Calculated properties

precursor complex in the gas-phase ligand metathesis of WBr5 with SiH2I2 giving WBr4I and SiH2BrI, multiplicity = 2
functional: PBE0-D3(BJ)//ωB97X-D3(BJ)
remark: not checked against measurements; strong spin-orbit coupling is left out
H(298 K) − ΣH(free reactants, 298 K): -14.5 kJ mol⁻¹

entrance-channel complex for gas-phase formation of CH3Si(CH3)2SiHCl2 from SiCl(CH3)3 and SiHCl by insertion, S = 0
functional: PBE0-D3(BJ)//ωB97X-D3(BJ)
remark: not checked against measurements
H(298 K) − ΣH(free reactants, 298 K): -42.2 kJ mol⁻¹

gas-phase ligand-exchange intermediate (reactants RhF6 + Al(C2H5)3, products Rh(C2H5)F5 + Al(C2H5)2F), quartet, whose only reacting bonds are the old Rh-F and the new Al-F, off the path
functional: PW6B95-D3(BJ)//ωB97X-D3(BJ)
remark: not checked against measurements
H(298 K) − ΣH(free reactants, 298 K): -594.4 kJ mol⁻¹

reactant complex of the gas-phase oxidative addition MoCp(CO)(NO) + HBr → MoHCpBr(CO)(NO), S = 0
functional: r²SCAN-D4//ωB97X-D3(BJ) (ωB97X-V for some structures)
remark: not checked against measurements
H(298 K) − ΣH(free reactants, 298 K): -81.8 kJ mol⁻¹

product complex of the gas-phase protolysis Ru(CH3)Cp(CO)2 + HI → Ru(CH3)I(CO)2 + CpH, S = 0
functional: ωB97M-V//ωB97X-D3(BJ)
remark: not checked against measurements
H(298 K) − ΣH(free reactants, 298 K): 6.9 kJ mol⁻¹

Ir(NH2)F5···NH3 precursor complex on the gas-phase protolysis pathway to Ir(NH2)2F4 + HF, on the quartet potential energy surface
functional: ωB97M-V//ωB97X-D3(BJ)
remark: not checked against measurements; strong spin-orbit coupling is left out
H(298 K) − ΣH(free reactants, 298 K): -51.4 kJ mol⁻¹

the product complex of the gas-phase protolysis Rh(EtCp)(CO)2 + CH3SH → Rh(CH3S)(CO)2 + EtCpH, singlet; EtCpH: 1-ethylcyclopentadiene
functional: r²SCAN-D4//ωB97X-D3(BJ)
remark: not checked against measurements
H(298 K) − ΣH(free reactants, 298 K): -0.7 kJ mol⁻¹

intermediate of the gas-phase addition Nb((CH3)3CN)(N(CH3)2)3 + BCl3 → Nb(BCl2NC(CH3)3)(N(CH3)2)3Cl, spin multiplicity 1, containing both the breaking and the forming bonds
functional: ωB97M-V//ωB97X-D3(BJ)
remark: not checked against measurements
H(298 K) − ΣH(free reactants, 298 K): -137.9 kJ mol⁻¹

product complex (PC) for the ligand exchange Mo(CH2CHCH2)4(g) + AlH3(g) → MoH(CH2CHCH2)3(g) + AlH2(CH2CHCH2)(g), S = 0
functional: PW6B95-D3(BJ)//ωB97X-D3(BJ)
remark: not checked against measurements
H(298 K) − ΣH(free reactants, 298 K): -139.8 kJ mol⁻¹

the reactant complex of the gas-phase ligand exchange InF3 + SiCl(CH3)3 → InClF2 + SiF(CH3)3, singlet
functional: PBE0-D3(BJ)//ωB97X-D3(BJ)
remark: not checked against measurements
H(298 K) − ΣH(free reactants, 298 K): -80.7 kJ mol⁻¹

reactant complex of the gas-phase protolysis Mo((CH3)3CN)2(N(CH3)2)2 + H2O2 → Mo((CH3)3CN)2(N(CH3)2)(OOH) + HN(CH3)2, S = 0
functional: r²SCAN-D4//ωB97X-D3(BJ)
remark: not checked against measurements
H(298 K) − ΣH(free reactants, 298 K): -34.8 kJ mol⁻¹

reactant complex of the gas-phase oxidative addition Ru(Me-amd)2(CO) + Si2H6 → Ru(Me-amd)2(SiH3)2(CO), singlet; Me-amd: N,N'-dimethylacetamidinate
functional: PBE0-D3(BJ)//ωB97X-D3(BJ)
remark: not checked against measurements
H(298 K) − ΣH(free reactants, 298 K): -107.7 kJ mol⁻¹

the reactant complex of the gas-phase abstraction Pt(CH3)2(cod) + Br → Pt(cyclo[CH2CH2CHCHCH2CHCHCH])(CH3)2 + HBr, doublet; cod: 1,5-cyclooctadiene
functional: PBE0-D3(BJ)//ωB97X-D3(BJ)
remark: not checked against measurements
H(298 K) − ΣH(free reactants, 298 K): -106.5 kJ mol⁻¹

the reactant complex of the gas-phase protolysis Al(N(CH3)2)3 + N2H4 → Al(N(CH3)2)2(NH2NH) + HN(CH3)2, singlet
functional: PBE0-D3(BJ)//ωB97X-D3(BJ)
remark: not checked against measurements
H(298 K) − ΣH(free reactants, 298 K): -98.1 kJ mol⁻¹

entrance-channel complex for gas-phase formation of Nb(SiClF2)(CH3)3Cl from Nb(CH3)3Cl2 and SiF2 by insertion, S = 0
functional: ωB97M-V//ωB97X-D3(BJ)
remark: not checked against measurements
H(298 K) − ΣH(free reactants, 298 K): -19.3 kJ mol⁻¹

product complex (PC) for the ligand exchange TiHF3(g) + AlH3(g) → TiH2F2(g) + AlH2F(g), S = 0
functional: ωB97M-V//ωB97X-D3(BJ)
remark: not checked against measurements
H(298 K) − ΣH(free reactants, 298 K): -110.4 kJ mol⁻¹

an intermediate of the gas-phase protolysis PtCl2(CO)2 + CH3C(O)OH → Pt(CH3C(O)O)Cl(CO)2 + HCl, singlet, whose only reacting bonds are the old H-O and the new Pt-O
functional: ωB97M-V//ωB97X-D3(BJ)
remark: not checked against measurements
H(298 K) − ΣH(free reactants, 298 K): 21.6 kJ mol⁻¹

gas-phase ligand-exchange intermediate (reactants MoOCl3 + Zn(C2H5)2, products MoO(C2H5)Cl2 + Zn(C2H5)Cl), doublet, with both the old and the new bonds, off the path
functional: PW6B95-D3(BJ)//ωB97X-D3(BJ)
remark: not checked against measurements
H(298 K) − ΣH(free reactants, 298 K): -71.8 kJ mol⁻¹

precursor complex in the gas-phase ligand metathesis of Ta(CH3)3Cl2 with SiCl(CH3)3 giving Ta(CH3)2Cl3 and Si(CH3)4, S = 0
functional: r²SCAN-D4//ωB97X-D3(BJ)
remark: not checked against measurements
H(298 K) − ΣH(free reactants, 298 K): -9.5 kJ mol⁻¹

product complex (PC) for the ligand exchange MoH(O)2Br(g) + AlH3(g) → MoH2(O)2(g) + AlH2Br(g), S = 0
functional: PBE0-D3(BJ)//ωB97X-D3(BJ)
remark: not checked against measurements
H(298 K) − ΣH(free reactants, 298 K): -185.5 kJ mol⁻¹

reactant complex of the gas-phase abstraction Ru(CH3)Cp(CO)2 + CH3 → Ru(CH2)Cp(CO)2 + CH4, multiplicity = 2
functional: r²SCAN-D4//ωB97X-D3(BJ)
remark: not checked against measurements
H(298 K) − ΣH(free reactants, 298 K): -1.4 kJ mol⁻¹

product complex of the gas-phase silylation Co(EtCp)2 + SiH4 → Co(EtCp)(SiH3) + EtCpH, doublet; EtCpH: 1-ethylcyclopentadiene
functional: PW6B95-D3(BJ)//ωB97X-D3(BJ)
remark: not checked against measurements
H(298 K) − ΣH(free reactants, 298 K): 60.6 kJ mol⁻¹

reactant complex of the gas-phase ligand exchange Ir(EtCp)(cod) + AlH3 → IrH(cod) + AlH2(EtCp), singlet; cod: 1,5-cyclooctadiene
functional: r²SCAN-D4//ωB97X-D3(BJ)
remark: not checked against measurements
H(298 K) − ΣH(free reactants, 298 K): -62.6 kJ mol⁻¹

the reactant complex of the gas-phase ligand exchange Nb((CH3)3CN)(N(CH3)2)3 + AlH(CH3)2 → NbH((CH3)3CN)(N(CH3)2)2 + Al(N(CH3)2)(CH3)2, singlet
functional: ωB97M-V//ωB97X-D3(BJ)
remark: not checked against measurements
H(298 K) − ΣH(free reactants, 298 K): -142.7 kJ mol⁻¹

PtH2F4···H2 precursor complex on the gas-phase protolysis pathway to PtH3F3 + HF, S = 0
functional: ωB97M-V//ωB97X-D3(BJ)
remark: not checked against measurements; strong spin-orbit coupling is left out
H(298 K) − ΣH(free reactants, 298 K): -89.1 kJ mol⁻¹

intermediate in the insertion channel leading to Al(GeH2F)F2 in the gas-phase AlF3 + GeH2 reaction, spin multiplicity 1, containing both the breaking and the forming bonds
functional: PW6B95-D3(BJ)//ωB97X-D3(BJ)
remark: not checked against measurements
H(298 K) − ΣH(free reactants, 298 K): -121.4 kJ mol⁻¹

entrance complex for the Zn(C2H4)(C2H5) + NH3 abstraction channel of the gas-phase Zn(C2H5)2 + NH2 reaction, multiplicity = 2
functional: ωB97M-V//ωB97X-D3(BJ)
remark: not checked against measurements
H(298 K) − ΣH(free reactants, 298 K): -94.8 kJ mol⁻¹

product complex (PC) for the ligand exchange HfH(CH3O)3(g) + AlH3(g) → HfH2(CH3O)2(g) + AlH2(CH3O)(g), S = 0
functional: r²SCAN-D4//ωB97X-D3(BJ)
remark: not checked against measurements
H(298 K) − ΣH(free reactants, 298 K): -151.8 kJ mol⁻¹

pre-reactive complex for the silylation reaction SnCl2 + SiH2Cl2 → Sn(SiHCl2)Cl + HCl in the gas phase, S = 0
functional: r²SCAN-D4//ωB97X-D3(BJ)
remark: not checked against measurements
H(298 K) − ΣH(free reactants, 298 K): -26.0 kJ mol⁻¹

the product complex of the gas-phase protolysis PtF6 + HN(CH3)2 → Pt(N(CH3)2)F5 + HF, triplet
functional: ωB97M-V//ωB97X-D3(BJ)
remark: not checked against measurements; strong spin-orbit coupling is left out
H(298 K) − ΣH(free reactants, 298 K): -348.3 kJ mol⁻¹

precursor complex in the gas-phase ligand metathesis of WH(O)2Cl with AlH3 giving WH2(O)2 and AlH2Cl, S = 0
functional: PW6B95-D3(BJ)//ωB97X-D3(BJ)
remark: not checked against measurements
H(298 K) − ΣH(free reactants, 298 K): -120.1 kJ mol⁻¹

Ti(CH3O)2F2···CH3OH precursor complex on the gas-phase protolysis pathway to Ti(CH3O)3F + HF, S = 0
functional: PW6B95-D3(BJ)//ωB97X-D3(BJ)
remark: not checked against measurements
H(298 K) − ΣH(free reactants, 298 K): -41.1 kJ mol⁻¹